DFT results

formula, symmetry, system, functional, remark, formation energy [eV]
Sc6AsP2Sb3, C2/m, "neutral point defect O_i, vs. pure elements, 36 atoms/cell", MACE-MPA-0 (machine-learned potential), -, -2.3
cubic perovskite MnCsCl3, -, "neutral point defect V_Cl, vs. pure elements, 40 atoms/cell", PET-OMat-S (machine-learned potential), -, 3.1
Cu3Co5, Fmm2, "neutral point defect Co_Cu (site 2 of 2), supercell of 32 atoms, under cobalt-rich conditions", r²SCAN, -, 0.0
CuV12Ge3, Pmmm, "neutral point defect Vac_V (site 3 of 5), vs. pure elements, 32 atoms/cell", GAM, doubtful: it includes the strain energy of another functional's geometry, 3.2
Ga3Pt4YLa2, C222, "neutral point defect V_Pt (site 3 of 3), vs. pure elements, 30 atoms/cell", PET-OMAD-S (machine-learned potential), doubtful, 2.0
GaCu3Y2Ge4, P-4m2, "neutral point defect Y_Ge (site 2 of 3), vs. pure elements, 30 atoms/cell", MACE-MPA-0 (machine-learned potential), -, 1.1
MgPb7Se8, P-1, "neutral Cu interstitial, 32-atom cell, from the pure elements", r2SCAN+rVV10, doubtful: it includes the strain energy of another functional's geometry, 1.5
Ga5MnZr, P4/mmm, "neutral point defect V_Mn, vs. pure elements, 28 atoms/cell", GGA-PBEsol, doubtful, 0.0
SrPb3Te4, Cmmm, "neutral Sr vacancy, 32-atom cell, from the pure elements", PET-OMat-S (machine-learned potential), -, 4.5
PdCuGaO4, Imma, "neutral Pd vacancy, 28-atom cell, from the pure elements", DFT-LDA, doubtful: it includes the strain energy of another functional's geometry, 3.6
Ni8Zr3Mg, Cm, "neutral point defect Mg_Zr (next to 1 Mg, 12 Ni and 3 Zr), vs. pure elements, 36 atoms/cell", GGA-PBEsol, doubtful: it relaxed to a cell whose proportions differ from the given one's by over 8%, 0.8
Hf4S3Se4Te, Pm, "neutral S vacancy (site 2 of 3), 24-atom cell, from the pure elements", TM, doubtful: it includes the strain energy of another functional's geometry, 4.4
LaScGa2, P4/mmm, "neutral Sc vacancy, 32-atom cell, from the pure elements", GGA-PBEsol, -, 2.0
VMo3Ge5Si3, Pm, "neutral V-on-Mo antisite (site 1 of 3), 24-atom cell, from the pure elements", HSE, doubtful: it includes the strain energy of another functional's geometry, 0.4
ordered Cd0.5Hg0.5Te, P3121, "neutral point defect V_Te, vs. pure elements, 36 atoms/cell", GGA-PBEsol, -, 1.1
ZnCu3Ca2Ge4, P-4m2, "neutral point defect Ca_Cu (4-fold site), vs. pure elements, 30 atoms/cell", PET-OMat-S (machine-learned potential), -, 0.7